r2SCAN meta-GGA run on InGaAlAs3 (No. 156) finished: hole effective mass m_h* harmonically averaged over directions = 0.141 m_0
r2SCAN+D3(BJ) run on BiSbSSeTe (No. 6) finished: hole effective mass m_h* harmonically averaged over directions = 0.195 m_0, mixing energy relative to Sb2SSeTe and Bi2SSeTe in the P21/m structure = 1.746 meV/atom
r2SCAN+D3(BJ)+SOC run on In2Ga4Te5Se (Cm) finished: hole effective mass m_h* harmonically averaged over directions = 0.349 m_0
DFT (PBEsol) run on Sb3AsN4O4 (P1) finished: hole effective mass m_h* harmonically averaged over directions = 2.303 m_0, Hill shear modulus = 11.78 GPa, isotropic Young's modulus in the Voigt–Reuss–Hill (VRH) scheme = 30.26 GPa, highest Γ-point phonon frequency of the simulation cell = 886.9 cm^-1, mixing energy relative to SbNO and AsNO in the Cc structure = -1.205 meV/atom, ν_H = 0.285
HISS run on KNaTeBr6 (No. 149) (remark: doubtful) finished: hole effective mass m_h* harmonically averaged over directions = 2.748 m_0
r2SCAN meta-GGA run on ScAlTaNbO8 (Cm) (remark: doubtful) finished: hole effective mass m_h* harmonically averaged over directions = 3.311 m_0
DFT (PBEsol) run on CaMg3Mo4O16 (No. 5) (remark: doubtful) finished: hole effective mass m_h* harmonically averaged over directions = 2.890 m_0
MS1 run on GaAlS2Se (No. 36) finished: hole effective mass m_h* harmonically averaged over directions = 0.917 m_0
rev-vdW-DF2 run on ordered Ba0.25Ca0.75Se (No. 123) finished: hole effective mass m_h* harmonically averaged over directions = 0.373 m_0
DFT (PBEsol) run on CsClF2 (C2/m) (remark: doubtful) finished: hole effective mass m_h* harmonically averaged over directions = 5.403 m_0
r2SCAN+SOC run on Ag2HgBr4 (silver tetrabromomercurate) (No. 82) finished: hole effective mass m_h* harmonically averaged over directions = 0.712 m_0
DFT (PBEsol) run on RbInSe2 (C2/m) (remark: doubtful) finished: hole effective mass m_h* harmonically averaged over directions = 0.526 m_0
HSE06 hybrid DFT run on Mg2HgZnSe4 (I-4) finished: hole effective mass m_h* harmonically averaged over directions = 0.390 m_0, mixing energy relative to Hg3ZnSe4 and Mg3ZnSe4 in the I-42m structure = 1.854 meV/atom
r2SCAN meta-GGA run on BeZn2SSe2 (No. 44) finished: hole effective mass m_h* harmonically averaged over directions = 0.375 m_0
rVV10 run on WO2Cl2 (tungsten dichloride dioxide) (No. 9) (remark: doubtful) finished: hole effective mass m_h* harmonically averaged over directions = 2.127 m_0
r2SCAN meta-GGA run on AuAsO4 (No. 82) (remark: doubtful) finished: hole effective mass m_h* harmonically averaged over directions = 3.749 m_0
r2SCAN meta-GGA run on WMo4S10 (Cm), sheet, 1 layer (remark: doubtful) finished: hole effective mass m_h* harmonically averaged over directions = 2.750 m_0
r2SCAN+rVV10 run on H3OBr (No. 160) (remark: doubtful: it relaxed to a cell whose proportions differ from the given one's by over 8%) finished: hole effective mass m_h* harmonically averaged over directions = 1.213 m_0
rev-vdW-DF2 run on WSSe (Pnnm), sheet, 3 layers finished: hole effective mass m_h* harmonically averaged over directions = 0.923 m_0
rVV10 run on AuAlClBr3 (No. 1) finished: hole effective mass m_h* harmonically averaged over directions = 0.899 m_0, Hill shear modulus = 4.88 GPa, isotropic Young's modulus in the Voigt–Reuss–Hill (VRH) scheme = 12.87 GPa, ν_H = 0.320
rVV10 run on SbTeBr (No. 156), 2D sheet, 2L finished: hole effective mass m_h* harmonically averaged over directions = 0.938 m_0
DFT (PBEsol) run on Pb5SnTe6 (C2/m) finished: hole effective mass m_h* harmonically averaged over directions = 0.092 m_0, Hill shear modulus = 27.84 GPa, isotropic Young's modulus in the Voigt–Reuss–Hill (VRH) scheme = 69.25 GPa, ν_H = 0.244, longitudinal sound velocity v_l (polycrystalline) = 3.197 km/s
HSE06+D3(BJ) run on ordered HfSe1.75S0.25 (No. 6) finished: hole effective mass m_h* harmonically averaged over directions = 0.271 m_0, Hill shear modulus = 25.97 GPa, isotropic Young's modulus in the Voigt–Reuss–Hill (VRH) scheme = 64.79 GPa, highest Γ-point phonon frequency of the simulation cell = 308.8 cm^-1, mixing energy relative to HfS2 and HfSe2 in the R-3m structure = 1.795 meV/atom, ν_H = 0.247
SCAN+rVV10 run on BaCrO4 (I41/amd) (remark: doubtful) finished: hole effective mass m_h* harmonically averaged over directions = 5.980 m_0
MN12-L run on Na10CuAgAs4 (No. 10) finished: hole effective mass m_h* harmonically averaged over directions = 0.704 m_0
r2SCAN meta-GGA run on SrAu2SnSe3S (P1) finished: hole effective mass m_h* harmonically averaged over directions = 0.744 m_0
DFT (PBEsol) run on ordered In0.5Ga0.5S (No. 11) finished: hole effective mass m_h* harmonically averaged over directions = 0.565 m_0, Hill shear modulus = 7.12 GPa, isotropic Young's modulus in the Voigt–Reuss–Hill (VRH) scheme = 18.73 GPa, ν_H = 0.316, longitudinal sound velocity v_l (polycrystalline) = 2.617 km/s
DFT (PBEsol) run on Cs3RbPd2Se4 (Cm) finished: hole effective mass m_h* harmonically averaged over directions = 1.055 m_0, Hill shear modulus = 11.65 GPa, isotropic Young's modulus in the Voigt–Reuss–Hill (VRH) scheme = 30.82 GPa, highest Γ-point phonon frequency of the simulation cell = 233.7 cm^-1, mixing energy relative to Rb2PdSe2 and Cs2PdSe2 in the Immm structure = 3.241 meV/atom, ν_H = 0.322
r2SCAN+D3(BJ)-ATM run on In2Ga3P2Sb3 (Cm) (remark: doubtful) finished: hole effective mass m_h* harmonically averaged over directions = 0.081 m_0
rVV10 run on WMo2S4Te2 (No. 8), 2D sheet, 1L (remark: doubtful) finished: hole effective mass m_h* harmonically averaged over directions = 0.726 m_0
rVV10 run on TiCl2 (titanium dichloride) (No. 160), 2D sheet, 1L finished: hole effective mass m_h* harmonically averaged over directions = 0.655 m_0
r2SCAN meta-GGA run on Ba4Mg4AsP3O2 (No. 38) (remark: doubtful) finished: hole effective mass m_h* harmonically averaged over directions = 0.574 m_0